formula; theory; result
Σ11(113) Cu grain boundary with Si segregated to interstitial site 1; r²SCAN (our DFT code, relaxing); "per-defect segregation energy 0.123 eV; GB energy 0.547 J/m²; GB expansion eGB 1.24 angstrom; grain boundary specific resistivity 0.395 fΩ m²"
a Σ3(112) grain boundary in Mo, second form, with O in hole 1; PET-MAD (a learned potential); "per-defect segregation energy -2.18 eV; GB energy -2.27 J/m²; GB expansion eGB 0.492 angstrom"
Σ11(332) Ir grain boundary with C segregated to interstitial site 1; PET-MAD (a learned potential); "per-defect segregation energy -1.04 eV; GB energy 0.766 J/m²; GB expansion eGB 0.413 angstrom"
Ru (101̄4) GB with F at both interstitial site 1 and the small-volume substitutional site; PET-MAD (a learned potential); "per-defect segregation energy -1.87 eV; GB energy -0.606 J/m²; GB expansion eGB 0.930 angstrom"
Σ3(111) twin boundary in Ir with S occupying interstitial position 1; PET-MAD (a learned potential); "per-defect segregation energy -0.599 eV; GB expansion eGB 1.65 angstrom"
Σ = 9 (114) grain boundary in W with solute Si in interstitial void 1; PET-MAD (a learned potential); "per-defect segregation energy -1.51 eV; GB expansion eGB 0.814 angstrom"
a Σ9(221) grain boundary in Cu with C in hole 1 and C in hole 3 and O for its roomy atom and S for its tight atom; PET-MAD (a learned potential); "per-defect segregation energy -0.453 eV; GB energy -0.639 J/m²; GB expansion eGB 2.27 angstrom"
Σ19(331) boundary in rhodium with nitrogen occupying interstitial position 1; DFT-r2SCAN; "per-defect segregation energy -1.02 eV; GB energy 0.225 J/m²; GB expansion eGB 0.625 angstrom; grain boundary specific resistivity 0.632 fΩ m²"
(101̄2) GB in Ru modeled in a 2-fold cell with one atom missing at the spacious site and another at the tight site; PET-MAD (a learned potential); "per-defect segregation energy -0.359 eV; GB energy 2.51 J/m²; GB expansion eGB 0.576 angstrom"
Σ5(210) Rh grain boundary with B at interstitial site 1 and S at the loose substitutional site; PET-MAD (a learned potential); "per-defect segregation energy -0.922 eV; GB expansion eGB 1.54 angstrom"
(213̄0) ruthenium grain boundary decorated with O interstitials in voids 1 and 2 and a substitutional O atom on the compressed lattice site; PET-MAD (a learned potential); "per-defect segregation energy -1.28 eV; GB energy -0.502 J/m²; GB expansion eGB 0.776 angstrom"
Σ5(210) grain boundary in Rh with P at interstitial site 1 and a vacancy at the loose site; DFT-r2SCAN; "per-defect segregation energy -1.47 eV; GB expansion eGB 1.63 angstrom; grain boundary specific resistivity 0.7518 fΩ m²"
a Σ7 twist (111) grain boundary in Rh with H in hole 1 and S in hole 3 and H for its roomy atom and P for its tight atom; PET-MAD (a learned potential, grain ang: 18, relaxed ang: 13); "per-defect segregation energy -0.804 eV; GB expansion eGB 0.780 angstrom"
Cu Σ13(320) GB with interstitial C (site 1) and substitutional S (expanded site); LDA (Quantum ESPRESSO, on a learned potential's structure); "per-defect segregation energy -0.576 eV; GB energy 0.107 J/m²"
a Σ13(510) grain boundary in Cu, second form, with C for its tight atom; DFT-r2SCAN; "per-defect segregation energy -0.958 eV; GB energy 0.593 J/m²; GB expansion eGB 0.417 angstrom; grain boundary specific resistivity 0.4048 fΩ m²"
Σ7(123) grain boundary in Mo with a vacancy at the compressed site (2× supercell); PET-MAD (a learned potential); "per-defect segregation energy -1.12 eV; GB energy 2.39 J/m²; GB expansion eGB 0.292 angstrom"
Σ5(210) Co GB co-doped with N (interstitial position 1) and P (compact substitutional position) in a cell 2 times the base size; PET-OMATPES (a learned potential); "per-defect segregation energy -0.688 eV; GB energy 0.714 J/m²; GB expansion eGB 0.686 angstrom"
Σ3(111) grain boundary in Cu with C at interstitial site 1 and substitutional O at the loose site, in a 2-fold supercell; PET-MAD (a learned potential); "per-defect segregation energy -0.628 eV; GB energy -1.79 J/m²; GB expansion eGB 1.42 angstrom"
Ru(101̄5) GB with C_Ru at the expanded site; PET-MAD (a learned potential); "per-defect segregation energy 0.988 eV; GB expansion eGB 0.634 angstrom"
Cu Σ11(113) with S_Cu at the tight GB site (cell ×2); PET-MAD (a learned potential); "per-defect segregation energy 0.0428 eV; GB energy 0.379 J/m²; GB expansion eGB 0.824 angstrom"
a Σ13(510) grain boundary in W with O in hole 1; PET-MAD (a learned potential); "per-defect segregation energy -3.82 eV; GB expansion eGB 0.416 angstrom"
a Σ19(331) grain boundary in Rh with Si in hole 2 and B in hole 3 and B for its roomy atom and Si for its tight atom, in a 2-fold cell; DFT-r2SCAN; "per-defect segregation energy -0.445 eV; GB energy 0.355 J/m²; GB expansion eGB 1.46 angstrom; grain boundary specific resistivity 0.8767 fΩ m²"
Σ5(210) grain boundary in Mo with C at interstitial site 3 and substitutional S at the tight site; PET-MAD (a learned potential); "per-defect segregation energy -2.03 eV; GB energy -0.981 J/m²; GB expansion eGB 0.937 angstrom"
Σ = 19 (331) boundary in rhodium with hydrogen occupying interstice 2 and chlorine substituting for the large-volume boundary atom; PET-MAD (a learned potential); "per-defect segregation energy -1.14 eV; GB expansion eGB 1.33 angstrom"
Σ5(210) grain boundary in Rh with a vacancy at the tight site in a 2-fold supercell; PET-MAD (a learned potential); "per-defect segregation energy -1.53 eV; GB energy 1.55 J/m²; GB expansion eGB 0.314 angstrom"
Σ5 twist (100) grain boundary in Co, second form, with B in hole 1 and S in hole 2 and S for its roomy atom; PET-OMATPES (a learned potential); "per-defect segregation energy -1.72 eV; GB energy -1.06 J/m²; GB expansion eGB 1.12 angstrom"
Σ5(210) grain boundary in Cu with a vacancy at the tight site; PET-MAD (a learned potential); "per-defect segregation energy -1.18 eV; GB energy 0.976 J/m²; GB expansion eGB 0.343 angstrom"
(202̄3) ruthenium grain boundary decorated with oxygen in interstice 1 and carbon in interstice 3; PET-MAD (a learned potential); "per-defect segregation energy -1.17 eV; GB expansion eGB 0.579 angstrom"
Σ3(111) twin boundary in Ir with H occupying interstitial position 1; PET-MAD (a learned potential); "per-defect segregation energy -0.27 eV; GB energy -0.614 J/m²; GB expansion eGB 0.547 angstrom"
Ru (202̄3) GB structure 2 with S_i at site 1; DFT-r2SCAN; "per-defect segregation energy -2.42 eV; GB energy 0.674 J/m²; GB expansion eGB 0.565 angstrom; grain boundary specific resistivity 0.8516 fΩ m²"
a Σ17(410) grain boundary in Cu with O in hole 1; r²SCAN (our DFT code, relaxing); "per-defect segregation energy -1.19 eV; GB energy 0.28 J/m²; GB expansion eGB 0.562 angstrom; grain boundary specific resistivity 0.6311 fΩ m²"
a Σ3(112) grain boundary in Ir with Cl in hole 1; PET-MAD (a learned potential); "per-defect segregation energy -2.27 eV; GB expansion eGB 1.56 angstrom"